Computed values

crystal, space group, case, method, remark, formation energy per atom [eV atom⁻¹]
Zr4Ru, R-3m, -, r²SCAN, -, -0.27
ordered LiAl0.5Ga0.5Te2, Pc, -, HSE06, -, -0.81
Ti3W3CN5, P3m1, -, GGA-PBEsol, -, -0.93
ThRhAs, F-43m, -, HSE06, -, -1.36
ordered Cs0.5Rb0.5BaP, P-4m2, -, HSE06, -, -0.65
PbZn4S3Te2, I4/mmm, -, GGA-PBEsol, -, -0.29
SrAuO2, Cmmm, -, HSE06, doubtful: it includes the strain energy of another functional's geometry, -1.42
Co2AgAl, P4/mmm, -, LDA, doubtful: it includes the strain energy of another functional's geometry, 0.05
Ti2WAl, P4/mmm, -, r²SCAN, -, -0.30
Zr8Mo, I4/mmm, -, MACE-MPA-0 (machine-learned potential), -, 0.05
TiPtGe, P21/m, -, GGA-PBEsol, -, -0.64
ZrIn6, Fm-3m, -, OFR2, -, -0.15
Ba3ScRu2O9, P-3m1, -, r²SCAN, -, -2.55
ZrAu8, I4/mmm, -, GGA-PBEsol, -, -0.19
La2Au3Al4Ge, P-4m2, -, PET-OMat-S (machine-learned potential), -, -0.75
HfBr2I2, Cmmm, -, r2SCAN+D3(BJ), -, -1.53
BaMg2AsBi, Cm, "Cm-type order, 61% pairs of dissimilar atoms", r²SCAN, -, -0.95
In6N3As2Sb, Cm, -, r²SCAN, -, -0.03
HfMoS2Te2, P3m1, -, LDA, doubtful: it includes the strain energy of another functional's geometry, -0.81
AlSH, P-6m2, -, GGA-PBEsol, -, -0.23
Li5AsO5, C2/m, -, LDA, -, -2.07
Sc4PtNi2Ga, R-3m, -, PET-OMat-S (machine-learned potential), -, -0.71
Mn4FeNi3, Pmmm, -, GGA-PBEsol, -, 0.08
ZrMo4Se10, P-3m1, -, HSE06, doubtful: it includes the strain energy of another functional's geometry, -0.58
Hf5Ru, P4/mmm, -, SevenNet-0 (machine-learned potential), -, -0.22
V2MoO8, C2, -, LDA, doubtful: it includes the strain energy of another functional's geometry, -2.43
Zr5Sn2C3, R-3m, -, r2SCAN+SOC, doubtful: it includes the strain energy of another functional's geometry, -0.97
GdRhP, I41md, -, PET-OMat-S (machine-learned potential), -, -1.25
Co3Ni4Pt, P2/m, -, GGA-PBEsol, -, -0.03
2H-MoSSe, P63mc, -, rev-vdW-DF2, -, -0.86
V6OsCo, Pm-3, -, SevenNet-l3i5 (machine-learned potential), -, -0.26
Mo3Pt5, Pmm2, -, r²SCAN, -, -0.24